Simulation summary

## Ba3 O9 Pa1 Pu2 [C2/m, monoclinic]
r2SCAN+U results
d$_{NN}$(Pa–O): 2.16 Å
d$_{NN}$(Pu–O): 2.19 Å
d$_{NN}$(Ba–O): 2.78 Å

## Ba1 Cl6 Mn1 [C2/c, monoclinic]
r2SCAN+U+rVV10 results
EFG tensor eigenvalue V$_{zz}$ for Ba: -2.68 ×10²¹ V/m²
EFG asymmetry (Ba): 0.14
unsigned quadrupole coupling constant (QCC) of Ba: 15.3 MHz
max. NQR freq. (Ba): 7.67 MHz
EFG tensor eigenvalue V$_{zz}$ for Mn: -1.96 ×10²¹ V/m²
EFG asymmetry (Mn): 0.12